First-principles data

| Crystal | Symmetry | Case | Functional | Remark | Result |
|---|---|---|---|---|---|
| a-InGaZnO (In:Ga:Zn = 2:2:1) | - | O atom (bonded to 2 In, 1 Ga and 1 Zn at 1.86 to 2.32 Å), defect-free, quenched sample 3 | LAK on r²SCAN geometries | such values missed their lab check; a learned potential made the glass | ¹⁷O QCC (C_Q) -1.50 MHz |
| the gas-phase dissociative ionization e⁻ + CF3CF=CHF → CHF=CF⁺ + CF3 + 2 e⁻ | - | parent molecule: (Z)-1,2,3,3,3-pentafluoropropene | B2GP-PLYP-D3(BJ)//ωB97X-D3(BJ) | this method's mean absolute error is over its lab check's limit; a ground state's spin is unsure | thermodynamic threshold energy at 0 K 14.40 eV |
| amorphous Al₂O₃ surface with an OH density of 7.2 nm⁻² | - | reaction O-H* + MoOCl4 → O-MoOCl3* + HCl at a full inhibitor layer of acetic acid (bound by AcOH + OH* → C2H3O2* + H2O; 5.4 per nm²), 1.11 nm² cell, gas at 10 Pa | transition-state theory on r²SCAN+rVV10 | not checked against measurements; one patch of a glass that a learned potential made; the reference layer relaxed to a lower form; the slab has a lower form; with estimated vibrations | Arrhenius Ea of the reaction from the adsorbed state at 400 °C 3.02 eV; log10 of the attempt frequency for reaction from the adsorbed state in s⁻¹ at 400 °C 13.2; decadic logarithm of the rate coefficient in s⁻¹ for reaction out of the adsorbed state at 400 °C -9.4; log10 kr (reverse reaction, kr in s⁻¹) at 400 °C 1.9; Arrhenius desorption energy E_des of the gaseous product, T = 400 °C 0.24 eV; log10(A_des / s⁻¹) for the gaseous product at 400 °C 14.2 |
| interface between SiO₂ and Si(001) in model 2 | - | Si dangling bond (backed by three Si, a centre of the Pb family) near the interface, 1.2 Å into the Si from interface 2, total charge 0, reaction: Si-H + HF → Si-F + H2 | HSE06 | one path at one site in one model; the products have a lower arrangement; not checked against measurements | final-state energy relative to the isolated neutral passivated site and gas-phase HF -0.10 eV |
| the aqueous reaction Si(OH)2(CH3)(NHSiH3) + H3PO4 → Si(OH)2(CH3)(OP(O)(OH)2) + SiH3(NH2) | - | undissociated molecules at 1 mol/L in pure water, no explicit solvent | LC-ωPBE-D3(BJ)/SMD//B3LYP-D4 | checked against only a few measurements | Gibbs free energy of reaction at 25 °C -35.6 kJ/mol |
| the reaction SiH3SiH2* → SiH3* + SiH2* on Ru/Si-terminated CsCl-type RuSi(110) | - | - | RPBE//rev-vdW-DF2 | a bond is so stretched that an adsorbate may be little more than its pieces | activation energy from the adsorbed reactant 0.90 eV |
| gas-phase dissociative ionization e⁻ + Ge(iPr)Cl3 → GeCl3 + iPr⁺ + 2 e⁻ | - | - | ωB97M-V//ωB97X-D3(BJ) | not checked against measurements | thermodynamic threshold energy at 0 K 10.38 eV |
| gaseous GeH3Br⁺ | - | doublet, cation of: bromogermane | ωB97X-D3(BJ) | - | E_ZPE 0.641 eV; lowest harmonic vibrational frequency 192 cm⁻¹; maximum harmonic vibrational wavenumber 2287 cm⁻¹ |
| amorphous SiO₂ surface with an OH density of 4.1 nm⁻² | - | reaction Ru(tmm)(CO)3 → Ru(tmm)(CO)2* + CO (Ru(tmm)(CO)3 = tricarbonyl(trimethylenemethane)ruthenium) at a full inhibitor layer of trimethoxy(propyl)silane (bound by Si(nPr)(OMe)3 + H* → SiC5H13O2* + CH4O; 2.8 per nm²), less one molecule per cell,, 1.45 nm² cell | ωB97M-V//r²SCAN+rVV10 | not checked against measurements; an unconfirmed saddle; one patch of a glass that a learned potential made; the slab has a lower form | transition-state energy relative to the separated reactants 0.80 eV; ETS − EIS, with the adsorbed state as initial state (IS) 1.68 eV; change in transition-state energy on inhibition, inhibited minus uninhibited, most favourable site on each surface -0.04 eV |
| amorphous Si₃N₄, surface groups: 4.3 NH₂/nm² + 4.3 NH/nm² | - | reaction N-H* + MoO2Cl2 → N-MoO2Cl* + HCl at a full inhibitor layer of CF3COOH (bound by CF3COOH + NH2* → C2O2F3* + NH3; 3.4 per nm²), 1.16 nm² cell, gas at 10 Pa | transition-state theory on HSE06-D3(BJ)//r²SCAN+rVV10 | not checked against measurements; its edge-sharing tetrahedra may be unusually reactive; one patch of a glass that a learned potential made; the slab has a lower form; with estimated vibrations | Arrhenius Ea of the reaction from the adsorbed state at 400 °C 1.43 eV; decadic logarithm of the rate coefficient in s⁻¹ for reaction out of the adsorbed state at 400 °C 2.5; log10 kr (reverse reaction, kr in s⁻¹) at 400 °C 10.5; log10 of the reaction probability per surface collision at 400 °C -9.1 |
| AlHBr⁺ formation from gas-phase AlH₂Br (e⁻ + AlH₂Br → AlHBr⁺ + H + 2e⁻) | - | - | r²SCAN-D4//ωB97X-D3(BJ) | not checked against measurements | thermodynamic threshold energy at 0 K 10.81 eV |
| adlayer of atomic Si on Si-terminated tetragonal WSi2(112) | - | 1.24 nm² cell | RPBE//rev-vdW-DF2 | not checked against measurements; at best metastable in rev-vdW-DF2 | ΔEf per adsorbate at 19.3 nm^-2 vs. SiH₄(g) and H₂(g), mean 0.36 eV |
| bond scission in a free IrBr(CO)₂ molecule to form IrBr(CO) and CO | - | - | B2GP-PLYP-D3(BJ)//ωB97X-D3(BJ) | not checked against measurements; includes a large, rough spin-orbit shift | 0 K bond dissociation energy 2.83 eV |
| OH-covered monoclinic HfO₂(1̄11) (2.3 terminal OH nm⁻², 2.3 bridging OH nm⁻², 2.3 H₂O nm⁻²) | - | band of the torsion of OH bonded to Hf (3 modes per cell), 1.3 nm² cell | PBEsol | not checked against measurements; rough, from few k-points | absolute IR intensity A per cell (E ∥ surface, both directions summed) 100 km/mol |
| an isolated pair of neutral Na and Cr atoms | - | lowest electronic state found, head-on collision, by centre-of-mass energy | scalar-relativistic Hartree-Fock | not checked against measurements | minimum internuclear distance at a collision energy of 1 eV 2.223 Å; minimum internuclear distance at a collision energy of 3 eV 1.835 Å; minimum internuclear distance at a collision energy of 10 eV 1.450 Å; minimum internuclear distance at a collision energy of 30 eV 1.166 Å; minimum internuclear distance at a collision energy of 100 eV 0.877 Å; minimum internuclear distance at a collision energy of 300 eV 0.610 Å |
| diamond cubic Si | Fd-3m | In on Si's site next to Se on Si's site, charge +1, atom: Se with 3 Si at 2.45 Å and 1 In at 2.77 Å, part of the defect | r²SCAN ΔSCF | such values missed their lab check, which had only other elements; one k-point can split like atoms by about 0.3 eV | initial-state term of ΔEB(Se 3d) (reference: Se on the Si site, defect charge 0) 0.54 eV |
| gas-phase reaction Ge(triaz)2 → Ge(triaz) + triaz | - | triaz: 1,3-diisopropyltriazenido | r²SCAN-D4//PBE0-D3(BJ) | not checked against measurements | reaction enthalpy for bond cleavage at 298 K 251.6 kJ/mol |
| interstitial H in amorphous In-Zn oxide (In:Zn = 1:5) | - | charge -1, as a hydroxyl whose O is bonded to Zn at 1.98 Å, Zn at 2.01 Å, Zn at 2.14 Å, with the next O 1.93 Å from H | r²SCAN | a learned potential made the glass; this method's wavenumbers just missed their lab check | harmonic wavenumber of the O–H stretching mode 3623 cm⁻¹; O–H bond length 0.968 Å; QTAIM charge of H 0.56 e |
| reaction RuO(tmm)* → Ru(tmm)* + O* on Ru(10-15) | - | tmm: trimethylenemethane | harmonic transition-state theory on optB88-vdW//rev-vdW-DF2 | the same calculation in rev-vdW-DF2 missed its lab check on barriers | log10(kf/s⁻¹) at 200 °C 5.8; log10(kf/s⁻¹) at 300 °C 7.0; log10(kf/s⁻¹) at 400 °C 7.9; log10(k_rev/s⁻¹) at 300 °C, per site at unit coverages 5.6 |
| the reaction CH3CH(CH3)OH* → CH3CH(CH3)O* + H* on Mo(110) | - | - | rev-vdW-DF2 | this method missed its lab check | activation energy from the adsorbed reactant 0.28 eV; transition-state energy relative to the gas-phase reactant -0.75 eV |
| gas-phase dissociation SiHMe → SiH + CH3 | - | - | r²SCAN-D4//ωB97X-D3(BJ) | not checked against measurements | 0 K bond dissociation energy 2.90 eV |
| subsurface B_i in Al(111) | - | 2.0 B atoms/nm², most stable site 2.15 to 4.3 Å deep | rev-vdW-DF2 | this method missed its lab check on pure metals; reference state: a whole plane shifted sideways, so it may depend on the slab's size | relative energy (on-surface boron taken as zero) -0.16 eV |
| an isolated pair of neutral S and Br atoms | - | lowest electronic state found, positive if the Br end is positive | scalar-relativistic r²SCAN | - | dipole moment at R = 0.2 Å -0.56 D; dipole moment at R = 0.25 Å -2.55 D; dipole moment at R = 0.3 Å -3.63 D; dipole moment at R = 0.35 Å -1.98 D; dipole moment at R = 0.4 Å -1.97 D; dipole moment at R = 0.45 Å -0.43 D |
| anatase TiO₂ supercell of 8 formula units containing 2 N substituted for O and 1 O vacancy | - | lowest arrangement found, stress-free, space group C2/m, the ideal anatase cell's axes a ≤ b | PBEsol | not checked against measurements | cell length a 3.717 Å; lattice constant b 3.885 Å; length of lattice vector c 9.843 Å; cell volume divided by the number of formula units 35.52 Å^3; maximum lattice angle deviation from 90° 2.1 ° |
| the gas-phase dissociative ionization e⁻ + PH2(iPr) → PH(iPr)⁺ (rearranged) + H + 2 e⁻ | - | - | CCSD(T)//ωB97X-D3(BJ) | not checked against measurements | thermodynamic threshold energy at 0 K 11.26 eV |
| gaseous IrH3 | - | name: iridium trihydride | binary-encounter-Bethe (BEB) theory on Hartree-Fock orbitals with an ωB97M-V threshold | not checked against measurements; its ionization threshold is unsure; Hartree-Fock's electronic state may differ from DFT's; may be too high, from the shift of the highest orbital | total EI cross section (70 eV) 9.12 Å²; total EI cross section (100 eV) 8.69 Å²; total EI cross section (200 eV) 6.79 Å²; total EI cross section (500 eV) 3.97 Å²; total EI cross section (1000 eV) 2.40 Å² |
| 4H-SiC | P63mc | Co on Si's site, 4H polytype, charge -2, spin 3/2, on the hexagonal site of Si, about C3v symmetry, nucleus: Si with 4 C at 1.83 to 1.90 Å, 3.07 Å from the atom with the most spin, mean of 3 alike | DD-PBE0 on HSE06 geometries | the isotropic part lacks core polarization | isotropic part of the ²⁹Si hyperfine tensor -2.62 MHz; anisotropic ²⁹Si hyperfine constant b (A∥ = a + 2b) -0.37 MHz |
| Si₄O₅N₂ in non-crystalline form | - | reaction Si-O + HF → Si-F + H-O of one molecule with one Si-O bond, at one 1.62 Å bond picked as typical, with the attacked Si bonded to 4 O, and the leaving O to 2 Si at an angle of 131° to the bond | PBE0-D3(BJ) on r²SCAN+rVV10 geometries | barely checked against measurements; a learned potential made the glass; probably about 0.2 eV too low, to judge by coupled cluster on molecules | transition state energy ETS (referenced to the free gas and pristine glass) 1.14 eV; energy barrier relative to the most stable pre-reaction complex at the bond 1.56 eV |
| amorphous In-Ga oxide (In:Ga = 1:2) | - | O atom (neighbours Ga at 1.81 Å (which has 4 O), Ga at 1.90 Å (6 O), In at 2.02 Å (5 O); 2.5 Å from the defect) at an O vacancy holding one H (charge +1; as H on metal; the missing O was bonded to 2 In and 2 Ga; nearest metals Ga at 1.8 Å, Ga at 2.2 Å, In at 2.3 Å, In at 2.7 Å and Ga at 3.5 Å) | LAK on r²SCAN geometries | such values missed their lab check; a learned potential made the glass; includes a lasting rearrangement of the glass | ¹⁷O QCC (C_Q) 5.06 MHz; EFG asymmetry parameter η 0.06 |
| B3 aluminium arsenide | - | N-on-As substitution, neutral | HSE06 | - | separation between the nitrogen atom and each of its 4 nearest aluminum atoms 2.03 Å; N–Al stretching force constant for the 4 nearest Al neighbors 3.0 eV/Å² |
| SiBr* + * → Br* + Si* on W(110), with * a surface site | - | - | RPBE//rev-vdW-DF2 | the saddle is mainly another motion than the bond's breaking | activation energy from the adsorbed reactant 0.41 eV |
| dissociation step *SiCl(CH₃)₂ → *SiClCH₃ + *CH₃ on the (0001) facet of Co | - | - | harmonic transition-state theory on rev-vdW-DF2 | this method missed its lab check on barriers | log10(kf/s⁻¹) at 200 °C 7.0; log10(kf/s⁻¹) at 300 °C 7.9; log10(kf/s⁻¹) at 400 °C 8.5; log10(k_rev/s⁻¹) at 300 °C, per site at unit coverages 6.9 |